Q: What does PW91+U give for the (0001) surface of Ag1 Cu3 O2 [R-3m] (slab thickness = 9.4 Å) (remark: doubtful: it includes the strain energy of another functional's geometry)?
A: The E_surf is 0.31 J/m^2.

Task: estimate the DFT-r2SCAN result for a neutral missing nitrogen atom (v_N) (next to 6 Mo) in Mo3 N4 Nb1 [P-6m2] (32-atom supercell, elemental reference states) (remark: doubtful: it includes the strain energy of another functional's geometry).
Answer: E_f 1.59 eV

Q: What does DFT-PBEsol give for a nitrogen-on-oxygen substitution (N_O) in α-quartz silica [P3221] (substitution level 1/18)?
A: The total magnetic moment per cell is 1 μ_B and the largest local magnetic moment (spin contribution) is 0.535 μ_B.

Task: estimate the DFT-r2SCAN result for Ba1 O12 Sn4 Sr3 [P-42m] (remark: doubtful: it includes the strain energy of another functional's geometry).
Answer: formation enthalpy -2.46 eV atom⁻¹

Q: What does rVV10 give for lead selenite [P21/m]?
A: The average interlayer spacing is 4.201 Å.

Q: What does DFT-PBEsol give for Cd1 Mg2 O5 Zn2 [R3m]?
A: The formation enthalpy is -1.85 eV atom⁻¹.

Task: estimate the DFT (LDA) result for a 2D sheet of Ga1 In5 Se6 [Cm] (1-layer) (remark: doubtful).
Answer: ionisation energy 5.84 eV

Task: estimate the PBE0@PBE result for neutral germanium on the tin site (Ge_Sn) in Ge1 O4 Sn1 [Cmmm] (24-atom supercell).
Answer: calculated widest gap in the density of states around EF 3.199 eV and calculated occupied-unoccupied gap 3.199 eV